DFT results

GeMnSc in No. 129, (001) facet, 20.2 Å thick layer by PBEsol+DMFT → largest persistent d-electron local moment in the paramagnet 2.287 Bohr magnetons, maximum equal-time d-shell moment 2.821 Bohr magnetons
O2Sr in No. 15, (010) facet, 5.7 Å thick layer by r2SCAN+rVV10 → conduction band minimum below the vacuum level 1.2 eV
AgAl4Ni3 in No. 123, (110) facet, 4.1 Å thick layer by r2SCAN+rVV10 → surface energy σ 1.8 J/m^2
InNiY2, (110)-oriented film, approximately 7 Å thick, indexed in the ordered unit cell, with Al on the outermost In sites by DFT-r2SCAN → DOS near EF (about ±0.2 eV) 0.800 states/eV per atom
PdAs2O6 in P-31m, (11-20) surface, 4.9 Å film by DFT-PBEsol → computed bandgap 1.7 eV
AlInTe4Zn in No. 82, Hg dopant on an In site, 1 of 5 replaced by DFT (LDA) (remark: doubtful: it includes the strain energy of another functional's geometry) → energy of substitution 1.0 eV
FeNi4Pt4 in No. 139, (110) facet, 11.1 Å thick layer by DFT (LDA) → DOS near EF (about ±0.2 eV) 1.225 states/eV per atom, spin polarization near EF -32.55 %, maximum local spin moment 2.844 Bohr magnetons
CaRhN in P4/mmm, Cl substituting for N, 1 in 8 by DFT-HSE06 → energy of substitution 0.6 eV